compound & space group & system & theory & remark & result \\
\hline
LaFe$_{2}$Si$_{2}$N & No. 65 & - & DFT-PBEsol & not the ground state & density of electronic states g(E) within roughly 0.4 eV on either side of the Fermi level 0.869 states/eV per atom; maximum site-projected spin moment 1.171 Bohr magnetons \\
FeNi$_{5}$ & No. 123 & +3% (001) biaxial strain, out-of-plane dimension fixed & HSEsol & - & density of electronic states g(E) within roughly 0.2 eV on either side of the Fermi level 0.465 states/eV per atom; spin polarization near E$_{F}$ -48.63 %; maximum site-projected spin moment 3.252 Bohr magnetons \\
NbS & P-6m2 & - & DFT-PBEsol & - & density of electronic states g(E) within roughly 0.2 eV on either side of the Fermi level 0.596 states/eV per atom; Fermi-surface average of v$_{F}$ 5.856 10⁵ m/s \\
Ta$_{6}$W$_{5}$Ru & No. 71 & - & DFT-PBEsol & - & cell volume per atom 16.3 Å3/atom \\